| crystal | case | method | remark | result |
|---|---|---|---|---|
| gaseous In(OH)3 | name: trihydroxoindium | B2GP-PLYP-D3(BJ)//ωB97X-D3(BJ) | not checked against measurements | vertical ionization potential 11.42 eV; AIE 10.23 eV; EA (vertical) 0.48 eV; AEA 1.30 eV; first VDE of the corresponding monoanion 2.47 eV |
| gaseous Au(C2H4) | name: (ethylene)gold | ωB97M-V//ωB97X-D3(BJ) | not checked against measurements | vertical ionization potential 6.88 eV; AIE 6.65 eV; EA (vertical) 0.70 eV |
| gaseous AsO(OH) | name: hydroxooxoarsenic | B2GP-PLYP-D3(BJ)//ωB97X-D3(BJ) | not checked against measurements | vertical ionization potential 10.99 eV; AIE 10.66 eV; EA (vertical) 0.54 eV; AEA 0.86 eV; first VDE of the corresponding monoanion 1.00 eV |
| gaseous ZrO2 | name: zirconium dioxide | B2GP-PLYP-D3(BJ)//ωB97X-D3(BJ) | not checked against measurements; spin-contaminated | vertical ionization potential 9.48 eV |